Si(111) surface covered with adsorbed chlorine, reaction H(g) + Cl* → HCl(g) (abstraction by a radical) at a surface Si atom, 1.15 nm² surface cell; transition-state theory on RPBE//r2SCAN+rVV10 (remark: r2SCAN+rVV10 missed its lab check on barriers); log10 of the number of barrier crossings per second per free site from the gas at 1 Torr, 400 °C: 4.2; log10 of the number of barrier crossings per second per free site from the gas at 1 Torr, 600 °C: 4.6; log10 of the number of barrier crossings per second per free site from the gas at 1 Torr, 800 °C: 4.9; log10 of the number of barrier crossings per second per free site from the gas at 1 Torr, 1000 °C: 5.2
OH-terminated amorphous SiO$_2$ (4.1 OH/nm²), reaction O-H* + Si(nPr)Cl3 → O-Si(nPr)Cl2* + HCl (first ligand exchange), 1.45 nm² surface cell; transition-state theory on HSE06-D3(BJ)//r2SCAN+rVV10 (remark: r2SCAN+rVV10 missed its lab check on barriers; a higher saddle may lie on the way; one patch of a glass that a learned potential made); log10 of the number of barrier crossings per second per free site from the gas at 1 Torr, 100 °C: -8.2; log10 of the number of barrier crossings per second per free site from the gas at 1 Torr, 200 °C: -6.7; log10 of the number of barrier crossings per second per free site from the gas at 1 Torr, 300 °C: -5.8; log10 of the number of barrier crossings per second per free site from the gas at 1 Torr, 400 °C: -5.1; log₁₀ of the first-order rate constant for reaction from the adsorbed state, in s⁻¹, at 100 °C: -7.3; log₁₀ of the first-order rate constant for reaction from the adsorbed state, in s⁻¹, at 200 °C: -3.3